Task: estimate the ωB97M-V//ωB97X-D3(BJ) result for the gas-phase dissociative electron attachment e⁻ + RuCp(allyl) → Ru(allyl)⁻ + Cp (remark: not checked against measurements; a ground state's spin is unsure; spin-contaminated; lacks the spin-orbit correction).
Answer: thermodynamic energy threshold E_thr at 0 K 4.06 eV

Task: estimate the transition-state theory on ωB97M-V//r²SCAN+rVV10 result for the reaction O-H* + Hf(NEtMe)4 → O-Hf(NEtMe)3* + HNEtMe (Hf(NEtMe)4 = tetrakis(ethylmethylamido)hafnium) at a full inhibitor layer of bis(dimethylamino)dimethylsilane (bound by SiMe2(NMe2)2 + H* → SiC4H12N* + C2H7N; 1.7 per nm²) on amorphous HfO2 surface bearing 6.7 OH groups per nm² (cell footprint 1.19 nm², gas pressure set to 10 Pa) (remark: not checked against measurements; a surface atom is drawn up, over an unknown barrier; one patch of a glass that a learned potential made; with estimated vibrations).
Answer: Ea,des of the gaseous product at 250 °C (Arrhenius) 0.59 eV and log10 k in s⁻¹ for the product desorption step at 250 °C 9.2

Task: estimate the r²SCAN+rVV10 result for polar orthorhombic (Pca21) ZrO2 with Pb on 9.38% of the cation sites and compensating vacancies on 4.69% of the O sites (stress-free, one quasi-random Zr29Pb3O61 cell) (remark: not checked against measurements).
Answer: average high-frequency dielectric constant ε∞ 5.19

Q: What does PBE0-D3(BJ)//ωB97X-D3(BJ) give for the gas-phase dissociative ionization e⁻ + BMe2(NMe3) → BMe(NMe3)⁺ + CH3 + 2 e⁻ (remark: not checked against measurements)?
A: The thermodynamic energy threshold E_thr at 0 K is 8.89 eV.